Calculated properties

compound & space group & system & functional & remark & VBM depth below vacuum [eV] \\
\hline
SrBaH$_{4}$ & P4/mmm & (101) surface, 3.5 Å thick layer & DFT-PBEsol & - & 4.39 \\
ZrTiO$_{4}$ & I$\bar{4}$m2 & (100) surface, 5.9 Å thick layer & DFT-PBE & - & 6.64 \\
In2O3 & - & (0001) film, about 10 Å thick & PBE0@PBE & - & 7.98 \\
r-BN & R3m & sheet, 2 layers & PBE0@PBE & doubtful & 6.92 \\
Li$_{2}$AgSb & Cmcm & (100) surface, 4.0 Å thick layer & HSE06@PBE & doubtful: the step to a band edge, which was taken from another method's bands, may not hold here & 3.32 \\
TiO$_{2}$ & - & (001) slab, thickness ~14 Å, S replacing the outermost O atoms & DFT-PBEsol & - & 7.19 \\
AlAs & - & (10$\bar{1}$0) slab, ~14 Å thick & hybrid DFT (HSE06) & - & 5.79 \\
hexagonal GdCl$_{3}$ & - & (0001) surface, 6.1 Å thick layer & DFT (r2SCAN) & - & 7.29 \\
Al$_{2}$NP & R3m & (11$\bar{2}$0) surface, 8.6 Å thick layer & hybrid DFT (HSE06) & - & 5.44 \\
BaTe & - & (110) slab, ~10 Å thick & DFT-PBEsol & - & 4.05 \\
InGaNAs & P3m1 & (11$\bar{2}$0) surface, 3.7 Å thick layer & DFT-PBE & - & 5.12 \\
PbMgO$_{2}$ & P4/nmm & (100) surface, 9.6 Å thick layer & PBE+D3 & - & 4.76 \\